Relaxed structures from a DFT study of vanadium on Mo's site in free-standing monolayer MoSi2N4

They can include metastable forms and reference structures, such as a clean host or a free molecule. Learned potentials proposed many of the starting structures, and made any amorphous part.

A slab (Mo35N144Si72V, charge +2, net moment 1 μB), relaxed in r2SCAN+rVV10:
252
Lattice="17.3378 0 0 -8.6689 15.015 0 0 0 23" pbc="T T F"
N 1.443 0.832 8.049
N 4.333 0.834 8.039
N 7.224 0.834 8.038
N 10.114 0.834 8.038
N 13.004 0.834 8.039
N 15.894 0.832 8.049
N 2.889 3.336 8.039
N 5.779 3.337 8.039
N 8.669 3.337 8.04
N 11.558 3.337 8.039
N 14.448 3.336 8.039
N -1.445 5.837 8.04
N 1.444 5.837 8.04
N 4.334 5.839 8.039
N 7.224 5.839 8.039
N 10.113 5.839 8.039
N 13.003 5.839 8.039
N -2.89 8.341 8.039
N 0 8.341 8.039
N 2.889 8.341 8.039
N 5.779 8.342 8.038
N 8.668 8.342 8.038
N 11.558 8.342 8.039
N -4.336 10.845 8.038
N -1.445 10.844 8.038
N 1.445 10.844 8.038
N 4.335 10.845 8.038
N 7.225 10.845 8.04
N 10.112 10.845 8.039
N -2.892 13.347 8.039
N 0 13.347 8.039
N 2.891 13.347 8.039
N 8.668 13.35 8.049
N 0 3.329 8.051
N -5.786 13.35 8.051
N 5.785 13.35 8.051
Si 0 1.661 8.545
Si 2.887 1.667 8.52
Si 5.778 1.668 8.518
Si 8.669 1.668 8.518
Si 11.559 1.668 8.518
Si 14.45 1.667 8.519
Si -1.445 4.167 8.521
Si 1.444 4.167 8.522
Si 4.333 4.17 8.518
Si 7.223 4.171 8.518
Si 10.114 4.171 8.518
Si 13.004 4.17 8.518
Si -2.889 6.672 8.518
Si 0 6.671 8.519
Si 2.889 6.672 8.518
Si 5.779 6.673 8.518
Si 8.668 6.673 8.518
Si 11.558 6.673 8.518
Si -4.335 9.176 8.518
Si -1.445 9.175 8.518
Si 1.445 9.176 8.518
Si 4.334 9.176 8.518
Si 7.224 9.177 8.517
Si 10.113 9.177 8.517
Si -5.781 11.68 8.518
Si -2.891 11.679 8.518
Si 0 11.678 8.518
Si 2.89 11.679 8.518
Si 5.78 11.68 8.519
Si 8.669 11.683 8.519
Si -7.23 14.184 8.546
Si -4.337 14.182 8.521
Si -1.446 14.181 8.518
Si 1.445 14.181 8.518
Si 4.336 14.182 8.521
Si 7.229 14.184 8.546
N -0.001 1.64 10.287
N 2.885 1.667 10.262
N 5.778 1.667 10.261
N 8.669 1.668 10.262
N 11.559 1.667 10.262
N 14.452 1.667 10.262
N -1.444 4.168 10.264
N 1.443 4.168 10.264
N 4.333 4.17 10.262
N 7.224 4.17 10.262
N 10.113 4.17 10.262
N 13.004 4.17 10.262
N -2.89 6.673 10.262
N 0 6.674 10.262
N 2.89 6.673 10.262
N 5.779 6.673 10.262
N 8.669 6.675 10.262
N 11.558 6.673 10.262
N -4.335 9.177 10.261
N -1.445 9.176 10.261
N 1.444 9.176 10.261
N 4.335 9.177 10.261
N 7.225 9.177 10.261
N 10.111 9.177 10.261
N -5.777 11.679 10.261
N -2.89 11.678 10.261
N 0 11.679 10.262
N 2.889 11.678 10.261
N 5.777 11.679 10.262
N 8.669 11.69 10.264
N -7.243 14.187 10.291
N -4.337 14.182 10.263
N -1.445 14.181 10.261
N 1.445 14.181 10.261
N 4.336 14.182 10.264
N 7.242 14.187 10.292
V 0 0.021 11.5
Mo 5.777 0.001 11.5
Mo 11.56 0 11.5
Mo -1.441 2.496 11.5
Mo 1.44 2.496 11.5
Mo 4.332 2.499 11.5
Mo 7.225 2.503 11.5
Mo 10.113 2.503 11.5
Mo 13.005 2.499 11.5
Mo -2.891 5.005 11.5
Mo -0.001 5.003 11.5
Mo 2.89 5.004 11.5
Mo 5.777 5.005 11.5
Mo 8.668 5.003 11.5
Mo 11.561 5.005 11.5
Mo -1.444 7.508 11.5
Mo 1.443 7.508 11.5
Mo 4.335 7.506 11.5
Mo 7.225 7.509 11.5
Mo 10.112 7.51 11.5
Mo 13.002 7.505 11.5
Mo -5.78 10.011 11.5
Mo -2.892 10.012 11.5
Mo -0.001 10.008 11.5
Mo 2.891 10.011 11.5
Mo 5.78 10.011 11.5
Mo 8.668 10.014 11.5
Mo -7.215 12.517 11.5
Mo -4.333 12.511 11.5
Mo -1.444 12.514 11.5
Mo 1.444 12.514 11.5
Mo 4.332 12.511 11.5
Mo 7.215 12.518 11.5
Mo -5.787 15.013 11.5
Mo -0.001 15.013 11.5
Mo 5.787 15.013 11.5
N -0.001 1.64 12.713
N 2.885 1.667 12.738
N 5.778 1.667 12.739
N 8.669 1.668 12.738
N 11.559 1.667 12.739
N 14.452 1.667 12.738
N -1.444 4.168 12.736
N 1.443 4.168 12.736
N 4.333 4.17 12.739
N 7.224 4.17 12.738
N 10.113 4.17 12.738
N 13.004 4.17 12.739
N -2.89 6.673 12.738
N 0 6.674 12.739
N 2.89 6.673 12.738
N 5.779 6.673 12.739
N 8.669 6.675 12.738
N 11.558 6.673 12.739
N -4.335 9.177 12.739
N -1.445 9.176 12.739
N 1.444 9.176 12.739
N 4.335 9.177 12.739
N 7.225 9.178 12.739
N 10.111 9.178 12.739
N -5.777 11.679 12.739
N -2.89 11.678 12.739
N 0 11.679 12.738
N 2.889 11.678 12.739
N 5.777 11.679 12.738
N 8.669 11.69 12.736
N -7.243 14.187 12.708
N -4.336 14.182 12.737
N -1.445 14.181 12.739
N 1.445 14.181 12.739
N 4.336 14.182 12.737
N 7.242 14.187 12.708
Si 0 1.661 14.455
Si 2.887 1.667 14.481
Si 5.778 1.668 14.482
Si 8.669 1.668 14.482
Si 11.559 1.668 14.482
Si 14.45 1.667 14.481
Si -1.445 4.167 14.479
Si 1.444 4.167 14.479
Si 4.333 4.17 14.482
Si 7.223 4.171 14.482
Si 10.114 4.171 14.482
Si 13.004 4.17 14.482
Si -2.889 6.672 14.482
Si 0 6.671 14.482
Si 2.889 6.672 14.482
Si 5.779 6.673 14.482
Si 8.669 6.673 14.482
Si 11.558 6.673 14.482
Si -4.335 9.176 14.482
Si -1.445 9.175 14.482
Si 1.445 9.176 14.482
Si 4.335 9.176 14.482
Si 7.224 9.177 14.482
Si 10.113 9.177 14.482
Si -5.781 11.68 14.482
Si -2.891 11.679 14.482
Si 0 11.678 14.482
Si 2.89 11.679 14.482
Si 5.78 11.68 14.481
Si 8.669 11.683 14.48
Si -7.229 14.184 14.454
Si -4.337 14.182 14.479
Si -1.446 14.181 14.483
Si 1.445 14.181 14.483
Si 4.336 14.182 14.479
Si 7.229 14.184 14.454
N 0 3.329 14.949
N -5.786 13.35 14.949
N 5.785 13.35 14.949
N 1.443 0.832 14.951
N 4.333 0.834 14.961
N 7.224 0.834 14.962
N 10.114 0.834 14.962
N 13.004 0.834 14.961
N 15.894 0.832 14.951
N 2.889 3.336 14.962
N 5.779 3.337 14.962
N 8.669 3.337 14.96
N 11.558 3.337 14.961
N 14.448 3.336 14.962
N -1.445 5.837 14.961
N 1.444 5.837 14.961
N 4.334 5.839 14.961
N 7.224 5.839 14.961
N 10.113 5.839 14.961
N 13.003 5.839 14.961
N -2.89 8.341 14.961
N 0 8.341 14.961
N 2.89 8.341 14.961
N 5.779 8.342 14.961
N 8.669 8.342 14.962
N 11.558 8.342 14.961
N -4.336 10.845 14.962
N -1.445 10.844 14.962
N 1.445 10.844 14.962
N 4.335 10.845 14.962
N 7.225 10.845 14.96
N 10.112 10.846 14.96
N -2.892 13.347 14.961
N 0 13.347 14.962
N 2.891 13.347 14.961
N 8.668 13.35 14.951

A slab (Mo35N144Si72V, charge +1), relaxed in r2SCAN+rVV10:
252
Lattice="17.3378 0 0 -8.6689 15.015 0 0 0 23" pbc="T T F"
N 1.443 0.833 8.044
N 4.333 0.834 8.036
N 7.223 0.834 8.034
N 10.114 0.834 8.034
N 13.004 0.834 8.036
N 15.894 0.833 8.044
N 0 3.328 8.049
N 2.889 3.336 8.036
N 5.779 3.336 8.034
N 8.669 3.337 8.034
N 11.559 3.336 8.035
N 14.448 3.336 8.036
N -1.445 5.836 8.035
N 1.444 5.836 8.035
N 4.334 5.839 8.034
N 7.224 5.839 8.034
N 10.113 5.839 8.034
N 13.003 5.839 8.034
N -2.89 8.341 8.034
N 0 8.341 8.033
N 2.89 8.341 8.034
N 5.779 8.342 8.034
N 8.669 8.342 8.034
N 11.558 8.342 8.034
N -4.337 10.846 8.035
N -1.446 10.844 8.033
N 1.445 10.844 8.033
N 4.336 10.846 8.035
N 7.225 10.845 8.036
N 10.113 10.845 8.036
N -2.893 13.348 8.035
N 0 13.347 8.034
N 2.892 13.348 8.035
N 8.669 13.349 8.043
N -5.786 13.351 8.049
N 5.786 13.351 8.049
Si 2.886 1.666 8.523
Si 5.777 1.668 8.522
Si 8.669 1.668 8.521
Si 11.56 1.668 8.522
Si 14.452 1.666 8.523
Si -1.444 4.167 8.525
Si 1.443 4.167 8.525
Si 4.333 4.17 8.522
Si 7.223 4.171 8.521
Si 10.114 4.171 8.521
Si 13.004 4.17 8.522
Si -2.889 6.672 8.521
Si 0 6.672 8.521
Si 2.889 6.672 8.521
Si 5.779 6.673 8.521
Si 8.669 6.674 8.521
Si 11.559 6.673 8.521
Si -4.335 9.177 8.521
Si -1.445 9.176 8.521
Si 1.445 9.176 8.521
Si 4.335 9.177 8.521
Si 7.224 9.177 8.522
Si 10.113 9.177 8.522
Si -5.782 11.681 8.525
Si -2.891 11.679 8.521
Si 0 11.678 8.521
Si 2.891 11.679 8.521
Si 5.782 11.681 8.525
Si 8.669 11.682 8.523
Si -4.339 14.182 8.525
Si -1.446 14.181 8.521
Si 1.446 14.181 8.521
Si 4.338 14.182 8.525
Si 0 1.66 8.552
Si -7.232 14.185 8.552
Si 7.231 14.185 8.551
N 0 1.634 10.288
N 2.886 1.666 10.262
N 5.778 1.667 10.261
N 8.669 1.668 10.26
N 11.559 1.667 10.261
N 14.451 1.666 10.262
N -1.443 4.169 10.264
N 1.443 4.169 10.264
N 4.333 4.171 10.261
N 7.223 4.171 10.26
N 10.114 4.171 10.26
N 13.005 4.171 10.261
N -2.889 6.674 10.26
N 0 6.675 10.26
N 2.888 6.674 10.26
N 5.778 6.674 10.26
N 8.669 6.674 10.26
N 11.559 6.674 10.26
N -4.334 9.176 10.26
N -1.445 9.176 10.259
N 1.444 9.176 10.259
N 4.333 9.176 10.26
N 7.223 9.177 10.261
N 10.114 9.177 10.261
N -5.78 11.68 10.264
N -2.888 11.677 10.26
N 0 11.678 10.259
N 2.888 11.678 10.26
N 5.78 11.681 10.264
N 8.669 11.682 10.262
N -7.254 14.198 10.288
N -4.337 14.18 10.264
N -1.445 14.18 10.26
N 1.445 14.18 10.26
N 4.336 14.18 10.264
N 7.253 14.198 10.289
V 0 0 11.5
Mo 5.779 -0.001 11.5
Mo 11.559 0 11.5
Mo -1.438 2.495 11.5
Mo 1.437 2.495 11.5
Mo 4.33 2.5 11.5
Mo 7.223 2.502 11.5
Mo 10.114 2.502 11.5
Mo 13.007 2.5 11.5
Mo -2.889 5.005 11.5
Mo 0 5.006 11.5
Mo 2.889 5.005 11.5
Mo 5.778 5.005 11.5
Mo 8.669 5.005 11.5
Mo 11.559 5.005 11.5
Mo -4.333 7.508 11.5
Mo -1.444 7.509 11.5
Mo 1.444 7.509 11.5
Mo 4.333 7.508 11.5
Mo 7.223 7.508 11.5
Mo 10.114 7.508 11.5
Mo -5.779 10.01 11.5
Mo -2.888 10.01 11.5
Mo 0 10.01 11.5
Mo 2.888 10.01 11.5
Mo 5.779 10.011 11.5
Mo 8.669 10.015 11.5
Mo -7.227 12.522 11.5
Mo -4.334 12.512 11.5
Mo -1.445 12.511 11.5
Mo 1.444 12.511 11.5
Mo 4.333 12.512 11.5
Mo 7.226 12.522 11.5
Mo -5.789 15.012 11.5
Mo 0 15.013 11.5
Mo 5.789 15.012 11.5
N 0 1.634 12.712
N 2.886 1.666 12.738
N 5.778 1.667 12.739
N 8.669 1.668 12.74
N 11.559 1.667 12.739
N 14.451 1.666 12.738
N -1.443 4.169 12.736
N 1.443 4.169 12.736
N 4.333 4.171 12.74
N 7.223 4.17 12.74
N 10.114 4.17 12.74
N 13.005 4.171 12.74
N -2.889 6.674 12.74
N 0 6.675 12.741
N 2.888 6.674 12.74
N 5.778 6.674 12.74
N 8.669 6.674 12.74
N 11.559 6.674 12.74
N -4.334 9.176 12.74
N -1.445 9.176 12.741
N 1.444 9.176 12.741
N 4.333 9.176 12.74
N 7.223 9.177 12.739
N 10.114 9.177 12.739
N -5.78 11.68 12.736
N -2.888 11.677 12.74
N 0 11.678 12.741
N 2.888 11.678 12.74
N 5.78 11.681 12.736
N 8.669 11.682 12.738
N -7.254 14.198 12.712
N -4.337 14.18 12.736
N -1.445 14.18 12.74
N 1.445 14.18 12.74
N 4.336 14.18 12.736
N 7.253 14.198 12.711
Si 0 1.66 14.448
Si -7.232 14.185 14.448
Si 7.231 14.185 14.448
Si 2.886 1.666 14.477
Si 5.777 1.668 14.478
Si 8.669 1.668 14.479
Si 11.56 1.668 14.479
Si 14.452 1.666 14.477
Si -1.444 4.167 14.475
Si 1.443 4.167 14.475
Si 4.333 4.17 14.479
Si 7.223 4.171 14.479
Si 10.114 4.171 14.479
Si 13.004 4.17 14.479
Si -2.889 6.672 14.479
Si 0 6.672 14.479
Si 2.889 6.672 14.479
Si 5.779 6.673 14.479
Si 8.669 6.674 14.479
Si 11.559 6.673 14.479
Si -4.335 9.177 14.479
Si -1.445 9.176 14.479
Si 1.445 9.176 14.479
Si 4.335 9.177 14.479
Si 7.224 9.177 14.478
Si 10.113 9.177 14.478
Si -5.782 11.681 14.475
Si -2.891 11.679 14.479
Si 0 11.678 14.479
Si 2.891 11.679 14.479
Si 5.782 11.681 14.475
Si 8.669 11.683 14.476
Si -4.338 14.182 14.475
Si -1.446 14.181 14.479
Si 1.446 14.181 14.479
Si 4.338 14.182 14.475
N 1.443 0.833 14.956
N 4.333 0.834 14.964
N 7.223 0.834 14.966
N 10.114 0.834 14.966
N 13.004 0.834 14.964
N 15.894 0.833 14.957
N 0 3.328 14.951
N 2.889 3.336 14.964
N 5.779 3.336 14.966
N 8.669 3.337 14.966
N 11.559 3.336 14.966
N 14.448 3.335 14.964
N -1.445 5.836 14.965
N 1.444 5.836 14.965
N 4.334 5.839 14.966
N 7.224 5.839 14.966
N 10.114 5.839 14.966
N 13.003 5.839 14.966
N -2.89 8.341 14.966
N 0 8.341 14.967
N 2.89 8.341 14.966
N 5.779 8.342 14.966
N 8.669 8.342 14.965
N 11.558 8.342 14.966
N -4.337 10.846 14.965
N -1.446 10.845 14.967
N 1.445 10.845 14.967
N 4.336 10.846 14.965
N 7.225 10.845 14.964
N 10.113 10.845 14.964
N -2.892 13.348 14.965
N 0 13.347 14.966
N 2.892 13.348 14.965
N 8.669 13.349 14.956
N -5.787 13.351 14.951
N 5.786 13.351 14.951

A slab (Mo35N144Si72V, charge +1, net moment 2 μB), relaxed in r2SCAN+rVV10:
252
Lattice="17.3378 0 0 -8.6689 15.015 0 0 0 23" pbc="T T F"
N 1.441 0.832 8.043
N 4.332 0.834 8.033
N 7.223 0.834 8.032
N 10.113 0.834 8.033
N 13.004 0.834 8.033
N 15.895 0.833 8.043
N 0 3.33 8.044
N 2.889 3.335 8.034
N 5.779 3.336 8.032
N 8.668 3.336 8.033
N 11.558 3.336 8.033
N 14.448 3.336 8.033
N -1.445 5.837 8.033
N 1.444 5.837 8.032
N 4.334 5.838 8.033
N 7.224 5.839 8.033
N 10.113 5.839 8.034
N 13.003 5.839 8.033
N -2.89 8.341 8.032
N 0 8.341 8.032
N 2.889 8.341 8.033
N 5.779 8.342 8.033
N 8.668 8.341 8.033
N 11.558 8.341 8.032
N -4.336 10.845 8.033
N -1.445 10.844 8.032
N 1.445 10.844 8.033
N 4.336 10.845 8.033
N 7.224 10.845 8.032
N 10.113 10.844 8.033
N -5.785 13.35 8.044
N -2.892 13.347 8.032
N 0 13.347 8.033
N 2.891 13.347 8.033
N 5.785 13.35 8.044
N 8.669 13.349 8.043
Si -0.001 1.663 8.547
Si 2.885 1.666 8.521
Si 5.778 1.668 8.519
Si 8.668 1.668 8.52
Si 11.56 1.668 8.52
Si 14.45 1.666 8.522
Si -1.445 4.168 8.523
Si 1.444 4.169 8.521
Si 4.333 4.17 8.519
Si 7.223 4.17 8.52
Si 10.114 4.17 8.52
Si 13.004 4.17 8.52
Si -2.89 6.672 8.519
Si -0.001 6.672 8.52
Si 2.889 6.673 8.52
Si 5.779 6.673 8.52
Si 8.668 6.674 8.52
Si 11.559 6.673 8.52
Si -4.335 9.176 8.519
Si -1.445 9.176 8.52
Si 1.445 9.176 8.52
Si 4.334 9.177 8.52
Si 7.224 9.177 8.52
Si 10.113 9.177 8.52
Si -5.782 11.679 8.522
Si -2.891 11.678 8.519
Si 0 11.678 8.52
Si 2.891 11.679 8.52
Si 5.781 11.68 8.523
Si 8.668 11.681 8.521
Si -7.229 14.183 8.547
Si -4.337 14.181 8.52
Si -1.446 14.181 8.52
Si 1.445 14.18 8.52
Si 4.337 14.182 8.523
Si 7.229 14.184 8.546
N 0.003 1.652 10.288
N 2.88 1.663 10.261
N 5.777 1.669 10.258
N 8.669 1.668 10.259
N 11.559 1.668 10.259
N 14.451 1.665 10.259
N -1.445 4.169 10.261
N 1.443 4.172 10.259
N 4.333 4.168 10.258
N 7.223 4.17 10.259
N 10.113 4.171 10.26
N 13.004 4.17 10.259
N -2.89 6.673 10.258
N 0 6.674 10.259
N 2.889 6.672 10.259
N 5.779 6.673 10.259
N 8.669 6.673 10.26
N 11.558 6.673 10.26
N -4.335 9.176 10.258
N -1.446 9.175 10.259
N 1.444 9.176 10.259
N 4.334 9.175 10.259
N 7.224 9.177 10.259
N 10.114 9.177 10.259
N -5.781 11.679 10.26
N -2.889 11.678 10.259
N 0 11.678 10.259
N 2.889 11.678 10.259
N 5.78 11.68 10.261
N 8.667 11.683 10.259
N -7.237 14.192 10.288
N -4.334 14.179 10.259
N -1.447 14.181 10.259
N 1.444 14.181 10.259
N 4.336 14.181 10.261
N 7.245 14.193 10.284
Mo 5.777 0 11.5
Mo 8.669 0.002 11.5
Mo 11.559 0.001 11.5
Mo 14.455 -0.001 11.5
Mo -1.44 2.498 11.5
Mo 1.436 2.506 11.5
Mo 4.331 2.501 11.5
Mo 7.221 2.503 11.5
Mo 10.114 2.501 11.5
Mo 13.007 2.502 11.5
Mo -2.89 5.003 11.5
Mo 0 5.007 11.5
Mo 2.889 5.003 11.5
Mo 5.778 5.002 11.5
Mo 8.67 5.006 11.5
Mo 11.557 5.005 11.5
Mo -4.334 7.508 11.5
Mo -1.447 7.507 11.5
Mo 1.444 7.505 11.5
Mo 4.336 7.507 11.5
Mo 7.223 7.509 11.5
Mo 10.113 7.507 11.5
Mo -5.781 10.011 11.5
Mo -2.891 10.008 11.5
Mo 0.001 10.011 11.5
Mo 2.889 10.011 11.5
Mo 5.78 10.01 11.5
Mo 8.67 10.013 11.5
Mo -7.226 12.52 11.5
Mo -4.333 12.512 11.5
Mo -1.447 12.514 11.5
Mo 1.445 12.511 11.5
Mo 4.335 12.513 11.5
Mo 7.226 12.519 11.5
Mo -5.78 15.005 11.5
V 8.653 15.006 11.5
N 0.003 1.651 12.712
N 2.88 1.663 12.739
N 5.777 1.669 12.742
N 8.669 1.668 12.741
N 11.559 1.668 12.741
N 14.451 1.665 12.741
N -1.445 4.169 12.74
N 1.443 4.172 12.741
N 4.333 4.168 12.742
N 7.223 4.17 12.741
N 10.113 4.171 12.741
N 13.004 4.17 12.742
N -2.89 6.673 12.742
N 0 6.674 12.741
N 2.889 6.672 12.741
N 5.779 6.673 12.741
N 8.669 6.673 12.74
N 11.558 6.673 12.74
N -4.335 9.176 12.741
N -1.446 9.175 12.741
N 1.444 9.176 12.741
N 4.334 9.176 12.741
N 7.224 9.177 12.741
N 10.114 9.177 12.741
N -5.781 11.679 12.739
N -2.889 11.678 12.741
N 0 11.678 12.741
N 2.889 11.678 12.741
N 5.78 11.68 12.739
N 8.668 11.683 12.741
N -7.237 14.192 12.712
N -4.334 14.179 12.741
N -1.447 14.181 12.741
N 1.444 14.181 12.741
N 4.336 14.181 12.739
N 7.245 14.193 12.716
Si -0.001 1.663 14.453
Si 2.885 1.666 14.479
Si 5.778 1.668 14.481
Si 8.668 1.668 14.48
Si 11.56 1.668 14.48
Si 14.45 1.666 14.479
Si -1.445 4.168 14.477
Si 1.444 4.169 14.479
Si 4.333 4.17 14.481
Si 7.223 4.17 14.48
Si 10.114 4.17 14.48
Si 13.004 4.17 14.48
Si -2.89 6.672 14.481
Si -0.001 6.672 14.48
Si 2.889 6.673 14.48
Si 5.779 6.673 14.48
Si 8.668 6.674 14.48
Si 11.559 6.673 14.48
Si -4.335 9.176 14.48
Si -1.445 9.176 14.48
Si 1.445 9.176 14.48
Si 4.334 9.177 14.48
Si 7.224 9.177 14.48
Si 10.113 9.177 14.48
Si -5.782 11.68 14.477
Si -2.891 11.678 14.48
Si 0 11.678 14.48
Si 2.891 11.679 14.48
Si 5.781 11.68 14.477
Si 8.668 11.681 14.478
Si -7.229 14.183 14.453
Si -4.337 14.181 14.479
Si -1.446 14.181 14.48
Si 1.445 14.181 14.48
Si 4.337 14.182 14.477
Si 7.229 14.184 14.454
N 1.441 0.832 14.957
N 4.332 0.834 14.966
N 7.223 0.834 14.967
N 10.113 0.834 14.967
N 13.004 0.834 14.968
N 15.895 0.834 14.958
N -0.001 3.33 14.956
N 2.889 3.335 14.967
N 5.779 3.336 14.968
N 8.668 3.336 14.967
N 11.558 3.336 14.967
N 14.448 3.336 14.967
N -1.445 5.837 14.967
N 1.444 5.837 14.968
N 4.334 5.838 14.967
N 7.224 5.839 14.967
N 10.113 5.839 14.966
N 13.003 5.839 14.968
N -2.89 8.341 14.967
N 0 8.341 14.968
N 2.889 8.341 14.967
N 5.779 8.342 14.967
N 8.668 8.341 14.967
N 11.558 8.342 14.967
N -4.336 10.845 14.967
N -1.446 10.844 14.967
N 1.445 10.844 14.967
N 4.336 10.845 14.967
N 7.224 10.845 14.967
N 10.113 10.845 14.967
N -5.786 13.35 14.955
N -2.892 13.347 14.967
N 0 13.347 14.967
N 2.891 13.347 14.967
N 8.669 13.35 14.957
N 5.785 13.35 14.956
